How well do first-principles methods describe ZrS2 (P-3m1)?

### Lattice thermal conductivity at 300 K
| source | value | notes |
|---|---|---|
| Boltzmann equation in PET-MAD, on a structure that the potential relaxed and DFT didn't, by the Boltzmann equation in a learned potential | 9.8 W/(m K) | calculated |
| lab | 2.22 W/(m K) | thermal conductivity |